## Heusler DyAu2In
HISS results
net magnetic moment μ: 1.27 Bohr magnetons per atom

## (0 0 1) monoclinic cesium plutonyl chloride surface (C2/m), 11.8 Å film
vdW-DF2 results
net magnetic moment μ: 0.22 Bohr magnetons per atom

## HfNb2TiO8 (Cmm2), (010) surface, 10.1 Å film
DFT (r2SCAN) results
remark: doubtful: the cells may differ in a second way, such as a distortion that only some of them made, so their differences needn't come from the stated change
net magnetic moment μ: 0.11 Bohr magnetons per atom

## monoclinic NiFe2Se4 (C2/m)
hybrid DFT (HSE06) results
remark: doubtful
net magnetic moment μ: 0.70 Bohr magnetons per atom

## monoclinic ordered Ba0.5Sr0.5RuTeO6 (C2)
DFT (r2SCAN) results
net magnetic moment μ: 0.22 Bohr magnetons per atom

## CoPtCu (I4mm), (100) surface, 4.0 Å film
hybrid DFT (HSE06) results
net magnetic moment μ: 0.85 Bohr magnetons per atom

## MgMn2F6 (R-3)
SCAN+rVV10 results
net magnetic moment μ: 1.11 Bohr magnetons per atom

## monoclinic Pt6Ni5Al (C2/m)
DFT (r2SCAN) results
net magnetic moment μ: 0.48 Bohr magnetons per atom